{"compound": "monoclinic HfO2", "system": "tin–oxygen defect pair (Sn_Hf–O_i), charge 0, on the O site with 3 Hf at 2.04 to 2.14 Å, atom: O with 1 O at 1.49 Å and 3 Hf at 2.17 to 2.88 Å, part of the defect", "method": "HSE06 ΔSCF on r²SCAN geometries", "remark": "such values missed their lab check", "O 1s core-level binding energy shift relative to the average over O sites in the perfect crystal [eV]": 2.01}
{"compound": "bare Si(001)-2×1", "system": "band of the Si-O stretch of OH bonded to Si (mixed with the bend of OH bonded to Si; the lower in wavenumber of 2 such; one mode per cell) at the reacting site after the step H2O(g) → OH* + H* (at the two atoms of one dimer (bare Si and bare Si)), lateral cell size 2.4 nm²", "method": "r²SCAN+rVV10", "remark": "the product may have lower forms", "harmonic frequency [cm^-1]": 797, "harmonic frequency of the deuterated isotopologue (D replacing H) [cm^-1]": 625}
{"compound": "solid Mo(C5H4tBu)2Cl2", "system": "molecular crystal, space group P21", "method": "r²SCAN-D4//rev-vdW-DF2", "remark": "the same calculation in rev-vdW-DF2 missed its lab check on differences between like compounds", "electronic energy change on sublimation (no vibrational terms) [kJ/mol]": 146.2, "Δ_subH at 298 K [kJ/mol]": 140.4, "D4 dispersion contribution to the static sublimation energy [kJ/mol]": 77.4}
{"compound": "aqueous cleavage of the Hf-O bond of Hf(OH)3-OAl(OH)2(H2O) (a cluster model of doped or mixed HfO2) by acid hydrolysis with H3O⁺", "system": "explicit solvation by 3 extra waters, 1 molar etchant, hydrolytic mechanism", "method": "LC-ωPBE-D3(BJ)/SMD//B3LYP-D4", "remark": "this method missed its lab check; includes the metal's uptake of water; the metal may hold too few waters; forms with a further bridge, which can be much lower, were left out", "relative Gibbs energy of the pre-reactive complex (25 °C, separated reactants as zero) [kJ/mol]": -91.0, "free energy barrier to Hf–O bond breaking measured from the isolated reactants at 25 °C [kJ/mol]": -42.7, "relative Gibbs energy of the post-reaction complex (25 °C, separated reactants as zero) [kJ/mol]": -76.1}